{"compound": "InGa3Al4N8", "space_group": "P3m1, no. 156", "system": "Ge incorporated on the Al sublattice (site 4 of 4), 1 out of 12", "method": "DFT-HSE06", "remark": "doubtful: it includes the strain energy of another functional's geometry", "substitution energy E_sub [eV]": 4.03}
{"compound": "Pt4Ni4Ge5Si3", "space_group": "Cm", "system": "Co substituting for Ni (next to 3 Ge and 3 Si), 1 in 8", "method": "DFT-r2SCAN", "substitution energy E_sub [eV]": 0.09}
{"compound": "MgZn3Se3Te", "space_group": "R3m, no. 160", "system": "In incorporated on the Zn sublattice (site 3 of 3), 1 out of 12", "method": "SevenNet-l3i5 (machine-learned potential)", "substitution energy E_sub [eV]": 0.41}
{"compound": "In2GaAsSb2", "space_group": "I-4m2, no. 119", "system": "Pb incorporated on the In sublattice, 1 out of 10", "method": "r²SCAN+SOC", "remark": "doubtful: it includes the strain energy of another functional's geometry", "substitution energy E_sub [eV]": 1.10}
{"compound": "wolframite-type MgWO4", "system": "P incorporated on the O sublattice (next to 1 W), 1 out of 16", "method": "r²SCAN+rVV10", "remark": "doubtful: it includes the strain energy of another functional's geometry", "substitution energy E_sub [eV]": 7.54}
{"compound": "W3Mo3Pt2", "space_group": "P4mm, no. 99", "system": "Ga incorporated on the Pt sublattice (next to 4 Mo and 8 W), 1 out of 8", "method": "rMS-RPBEl", "remark": "doubtful: it includes the strain energy of another functional's geometry", "substitution energy E_sub [eV]": 0.57}
{"compound": "6H-BaRuO3", "space_group": "P6_3/mmc, no. 194", "system": "Rb incorporated on the Ba sublattice (site 1 of 2), 1 out of 6", "method": "r²SCAN+rVV10", "substitution energy E_sub [eV]": 3.40}
{"compound": "Ba2LuTaO6", "space_group": "Fm-3m, no. 225", "system": "La incorporated on the Ba sublattice, 1 out of 8", "method": "DFT-HSE06", "remark": "doubtful: it includes the strain energy of another functional's geometry", "substitution energy E_sub [eV]": 1.44}
{"compound": "MgHfRhGa", "space_group": "F-43m", "system": "In substituting for Ga, 1 in 8", "method": "DFT-r2SCAN", "substitution energy E_sub [eV]": 0.64}
{"compound": "YWN3", "space_group": "Pm, no. 6", "system": "C incorporated on the N sublattice (site 2 of 3), 1 out of 21", "method": "DFT-HSE06", "remark": "doubtful: it includes the strain energy of another functional's geometry", "substitution energy E_sub [eV]": 3.80}
{"compound": "Ga2Al2BAs5", "space_group": "R3m", "system": "Ge substituting for Al (site 2 of 2), 1 in 8", "method": "TM", "remark": "doubtful: it includes the strain energy of another functional's geometry", "substitution energy E_sub [eV]": 1.47}
{"compound": "Mo4C3Si", "space_group": "Pmm2", "system": "Ga substituting for Si, 1 in 4", "method": "DFT-HSE06", "substitution energy E_sub [eV]": 1.76}
{"compound": "Ti4Fe3Ni", "space_group": "Pmmm", "system": "Ta substituting for Ti (next to 8 Fe), 1 in 16", "method": "vdW-DF3-opt2", "remark": "doubtful: it includes the strain energy of another functional's geometry", "substitution energy E_sub [eV]": 0.55}
{"compound": "KNa4CuO2Se", "space_group": "P4/mmm", "system": "Sb substituting for Se, 1 in 4", "method": "DFT-PBEsol", "substitution energy E_sub [eV]": 2.86}
{"compound": "Ti5Se4", "space_group": "I4/m, no. 87", "system": "Hf incorporated on the Ti sublattice (7-fold site), 1 out of 15", "method": "MACE-MPA-0 (machine-learned potential)", "substitution energy E_sub [eV]": 0.20}
{"compound": "Zr2AgS4", "space_group": "I4_1/amd, no. 141", "system": "Sc incorporated on the Zr sublattice, 1 out of 8", "method": "DFT-PBEsol", "substitution energy E_sub [eV]": -0.76}
{"compound": "TaW3Se6Te2", "space_group": "P-6m2, no. 187", "system": "Nb incorporated on the W sublattice (next to 3 Se and 3 Te), 1 out of 9", "method": "r²SCAN+rVV10", "substitution energy E_sub [eV]": -1.12}
{"compound": "tetragonal Pt2Si", "system": "Co incorporated on the Pt sublattice, 1 out of 16", "method": "MS0", "remark": "doubtful: the cell's symmetry or starting geometry may have kept it from a lower structure", "substitution energy E_sub [eV]": 0.64}
{"compound": "willemite-type Zn2GeO4", "system": "Sb incorporated on the Ge sublattice, 1 out of 6", "method": "DFT (LDA)", "remark": "doubtful: it includes the strain energy of another functional's geometry", "substitution energy E_sub [eV]": 2.54}
{"compound": "Hf2ZrNbS8", "space_group": "P3m1, no. 156", "system": "Cl incorporated on the S sublattice (site 1 of 8), 1 out of 32", "method": "MACE-MPA-0 (machine-learned potential)", "remark": "doubtful: it includes the strain energy of another functional's geometry", "substitution energy E_sub [eV]": -0.39}
{"compound": "Pd5Sn7", "space_group": "I4mm, no. 107", "system": "In incorporated on the Sn sublattice (site 2 of 3), 1 out of 21", "method": "MS1", "remark": "doubtful: it includes the strain energy of another functional's geometry", "substitution energy E_sub [eV]": -0.18}
{"compound": "pyrite-type PbO2", "space_group": "Pa-3, no. 205", "system": "Bi incorporated on the Pb sublattice, 1 out of 16", "method": "PET-OMat-S+D3(BJ) (machine-learned potential)", "substitution energy E_sub [eV]": -0.73}
{"compound": "AuInBi", "space_group": "P3m1, no. 156", "system": "Sn incorporated on the In sublattice (site 1 of 3), 1 out of 12", "method": "DFT-r2SCAN", "substitution energy E_sub [eV]": 0.34}
{"compound": "HfCu2Al", "space_group": "P63/mmc", "system": "Si substituting for Al, 1 in 8", "method": "DFT-PBEsol", "substitution energy E_sub [eV]": -0.11}
{"compound": "BaSnO3", "space_group": "Imma, no. 74", "system": "Rb incorporated on the Ba sublattice, 1 out of 6", "method": "DFT-r2SCAN", "remark": "doubtful", "substitution energy E_sub [eV]": 5.08}
{"compound": "chalcopyrite CuBSe2", "space_group": "I-42d", "system": "Pt substituting for Cu, 1 in 10", "method": "mBEEF", "remark": "doubtful: it includes the strain energy of another functional's geometry", "substitution energy E_sub [eV]": 1.47}
{"compound": "δ′-Ti2N", "space_group": "I41/amd", "system": "As substituting for Ti, 1 in 20", "method": "DFT-r2SCAN", "substitution energy E_sub [eV]": 3.31}
{"compound": "AsSe2", "space_group": "C2/m", "system": "Bi substituting for Se (next to 1 Se), 1 in 24", "method": "rVV10", "substitution energy E_sub [eV]": 0.36}
{"compound": "Mg3CdZn2O6", "space_group": "Pmm2, no. 25", "system": "Hg incorporated on the Zn sublattice (site 1 of 2), 1 out of 8", "method": "DFT-PBEsol", "substitution energy E_sub [eV]": 2.59}
{"compound": "Ta4TiC5", "space_group": "R-3m, no. 166", "system": "B incorporated on the C sublattice (site 2 of 3), 1 out of 20", "method": "PET-MAD-S 1.6 (machine-learned potential)", "substitution energy E_sub [eV]": -0.08}
{"compound": "CdZn2Se3", "space_group": "P3m1, no. 156", "system": "Ga incorporated on the Zn sublattice (site 1 of 2), 1 out of 8", "method": "DFT-PBEsol", "substitution energy E_sub [eV]": 1.03}
{"compound": "SiO2", "space_group": "P21/c", "system": "Ga substituting for Si (site 3 of 4), 1 in 16", "method": "r²SCAN+D3(BJ)", "remark": "doubtful: it includes the strain energy of another functional's geometry", "substitution energy E_sub [eV]": 6.19}